Calculations on MgCd2Zn3S6 in Pmm2 with DD-RSH-CAM yield a calculated E<sub>gap</sub> of 3.5 eV.
When unstrained BaO (rocksalt, Fm-3m) is measured, the band gap is 4.0 eV. Calculations on NaCl-type barium oxide (shear strain of +3% between the [001] and [110] directions) with HSE06 hybrid DFT yield a calculated E<sub>gap</sub> of 3.3 eV.
Calculations on MgLu<sub>2</sub>HfO<sub>6</sub> in #148 with LAK (remark: doubtful: it includes the strain energy of another functional's geometry) yield a ΔH<sub>f</sub> of -3.6 eV atom⁻¹.
With HSE06 hybrid DFT, we obtain for ZrCoBi in F-43m (+1% uniaxial strain along [110]) a calculated min. direct gap of 2.317 eV.